Simulation summary

Compound	Symmetry	System	Method	Remark	Result
orthorhombic CaYAu2Ga4 intermetallic	Amm2, No. 38	neutral gallium-site vacancy (site 1 of 2), 32-atom cell	DFT-PBEsol	-	DOS within ~0.4 eV of EF 0.339 states/eV per atom
rhombohedral La3MoO6 (lanthanum molybdenum oxide)	R-3, No. 148	neutral oxygen-site vacancy (next to 1 Mo), 40-atom cell	DFT-HSE06	not the ground state; doubtful: the result may have an error that comes from the set-up or the analysis	avg. 1NN radial relaxation around the defect (+ outward, − inward) -0.123 Å
orthorhombic TiAl2 intermetallic	Pmmn, No. 59	(010)-oriented surface, 7.5 Å film	DFT (LDA)	-	electron work function 3.8 eV
tetragonal La2Pd2Te (lanthanum palladium telluride)	P4/mbm, No. 127	(100)-oriented surface, 11.7 Å film	mBEEF	doubtful: it includes the strain energy of another functional's geometry	γ_surf 0.9 J/m2
monoclinic Ru3Pt2Ni intermetallic	Cm, No. 8	(010)-oriented surface, 6.8 Å film	DFT-r2SCAN	doubtful	electron work function 4.8 eV
AgCuZn2	I-4m2	(100) surface, 3.7 Å film	r2SCAN+SOC	doubtful	DOS within ~0.2 eV of EF 0.437 states/eV per atom
Nb8RuAl3C4	Imm2	neutral Nb vacancy (site 2 of 4), 32-atom cell, from the pure elements	SevenNet-0 (machine-learned potential)	-	E_f 3.4 eV
cubic Y2RuNi intermetallic	Fm-3m, No. 225	(110)-oriented surface, 4.7 Å film	DFT-r2SCAN	-	mean distance to the closest neighbouring atom 2.670 Å; geometric slab thickness excluding atomic radii 2.642 Å; smallest interatomic separation 2.667 Å
monoclinic Sr2LaTaO6 (strontium lanthanum tantalum oxide)	C2/m, No. 12	-	SCAN	-	electron band mass 0.78 m₀
TiTaCu	P4/nmm	(100) surface, 9.5 Å film	DFT-PBEsol	-	DOS within ~0.2 eV of EF 1.011 states/eV per atom
orthorhombic In2AlN2As(100) surface	Imm2, No. 44	7.3 Å film	DFT-PBEsol	-	γ_surf 0.9 J/m2
BaCuSi	P213	neutral Si vacancy, 24-atom cell	DFT-r2SCAN	-	avg. 1NN radial relaxation around the defect (+ outward, − inward) 0.379 Å; max. displacement of host atoms 0.380 Å
tetragonal Ti2RuNiSb2 (titanium ruthenium nickel antimonide)	I-42d, No. 122	(110)-oriented surface, 4.2 Å film	HISS	-	theoretical bandgap energy 0.9 eV
PtO2	Pa-3	(001) surface, 12.3 Å film	MACE-MPA-0 (machine-learned potential)	-	γ_surf 1.2 J/m2
cubic RuFeRhGa intermetallic	F-43m, No. 216	-	DFT-PBEsol	-	formation energy from the elements -0.3 eV atom⁻¹
tetragonal CaIn2S4 (calcium indium sulfide)	I422, No. 97	-	PET-MAD-S 1.6+D3(BJ) (machine-learned potential)	-	isotropic shear modulus μ (Hill approximation) 16.32 GPa; Hill-averaged Young's modulus 42.97 GPa; elastic constant C11 49.82 GPa; elastic constant C12 34.04 GPa; elastic constant C13 18.17 GPa; elastic constant C33 124.5 GPa